Simulation summary

With PBEsol on HSE06 geometries, we obtain for an aluminum-for-silicon substitution next to an aluminum-for-silicon substitution in zirconium silicate (I4_1/amd) (charge -1, spin 1/2, about Cs symmetry, nucleus: Zr with 8 O at 2.11 to 2.34 Å, 2.34 Å from the atom with the most spin) (remark: this charge is never the stable one; the isotropic part lacks core polarization) a ⁹¹Zr dipolar hyperfine term T (A∥ = a_iso + 2T) of 0.29 MHz.